Simulation summary

film of TaB2 on SiGe (110) by r2SCAN with HSE06 band edges (remark: this method failed its lab check) -> electron barrier 0.56 eV, hole barrier 0.47 eV
HoMg (100)/SrHCl (001) interface by r2SCAN+rVV10 with HSE06 band edges (remark: this method failed a lab check: a barrier's change between two metals on one substrate; 4f levels left out) -> electron barrier 0.66 eV, hole barrier 4.38 eV
Hf3Ge2 on diamond(110) by r2SCAN with HSE06 band edges (remark: this method failed its lab check) -> electron barrier 4.13 eV, hole barrier 1.16 eV
TiGe2 on ZnO(000-1) by r2SCAN with HSE06 band edges (remark: this method failed its lab check) -> electron barrier 0.27 eV, hole barrier 2.23 eV
SrSn (010)/Sr2TiO4 (110) interface by r2SCAN+rVV10 with HSE06 band edges (remark: this method failed a lab check: a barrier's change between two metals on one substrate) -> electron barrier -0.02 eV, hole barrier 3.55 eV
Ga (010)/HfO2 (001) (baddeleyite structure) interface by r2SCAN+rVV10 with HSE06 band edges -> electron barrier 1.37 eV
film of TiGa3 on In2AsP (110) by r2SCAN with HSE06 band edges (remark: this method failed its lab check) -> electron barrier -0.12 eV, hole barrier 0.87 eV
film of MgY on Si (001) by r2SCAN with HSE06 band edges (remark: this method failed its lab check) -> electron barrier 0.06 eV, hole barrier 1.06 eV